Ta<sub>3</sub>N<sub>5</sub> (amorphous), reaction Ta-N + CH3OH → Ta-OCH3 + H-N of one molecule with one Ta-N bond, for one 2.11 Å bond chosen for a low-energy transition state, attacked Ta bonded to 6 N, leaving N bonded to 4 Ta at 95°, 119° and 148° to that bond / r2SCAN+rVV10 (remark: a learned potential made the glass; other bonds change too) / ZPE(pre-reaction complex) − ZPE(free molecule) − ZPE(empty glass) 0.11 eV
amorphous Si2N2O, reaction Si-O + H2S → Si-SH + H-O of one molecule with one Si-O bond, at one 1.64 Å bond picked as typical, with the attacked Si bonded to 1 O and 3 N, and the leaving O to 2 Si at an angle of 133° to the bond / r2SCAN+rVV10 (remark: a learned potential made the glass; other bonds change too) / ZPE(pre-reaction complex) − ZPE(free molecule) − ZPE(empty glass) 0.16 eV
Al<sub>2</sub>SiO<sub>5</sub> (amorphous), reaction Al-O + H2 → Al-H + H-O of one molecule with one Al-O bond, one typical site with d(Al–O) = 1.87 Å, CN(attacked Al) = 5 O, CN(leaving O) = 4 Al, ∠Al–O–Al = 84°, 123° and 138° to this bond / r2SCAN+rVV10 (remark: a learned potential made the glass) / ZPE(pre-reaction complex) − ZPE(free molecule) − ZPE(empty glass) 0.17 eV / ZPE correction to the barrier measured from the separated reactants (free gas and empty glass) 0.23 eV